r2SCAN meta-GGA gives antimony on the germanium site (Sb_Ge) in YAlGeO5 [#55] (1-in-4 replacement) a calculated widest gap near the Fermi level of 2.235 eV and a calculated gap between filled and empty levels of 0.711 eV.